Calculations on a NiCo2Si6(100) slab [I4/mmm] (7.5 Å slab) with DFT (r2SCAN) yield a workfunction of 5.12 eV.

Calculations on rock-salt CdTe [Fm-3m] with DFT-PBE yield a ΔEf of -0.28 eV/atom. Experimentally, CdTe (cubic, F-43m) has a formation enthalpy of -0.5224 eV/atom (298 K).

Calculations on a neutral Li vacancy (site 1 of 2) in LiAg [P3m1] (36-atom cell) with DFT-PBE yield a DOS within ~0.4 eV of EF of 0.322 states/eV per atom.

With DFT-PBEsol, we obtain for a (100) film of MgAg3 (about 8 Å thick) a cell parameter a of 4.068 Å, a lattice parameter b of 8.195 Å, a nearest-neighbor distance averaged over all atoms of 2.841 Å and a thickness d from the bottommost to the topmost atom of 6.142 Å.